DFT results

Formula & Space group & Functional & Mass density [g/cm³] & E$_{hull}$ (compound itself excluded from the hull) [meV atom⁻¹] & E$_{coh}$ [eV/atom] & Electronic density of states at the Fermi level N(E$_{F}$) [per eV per atom] \\
\hline
AlFe$_{8}$Ta$_{2}$Ti & P3m1, no. 156 & r²SCAN & 9.32 & 38 & 5.26 & 0.64 \\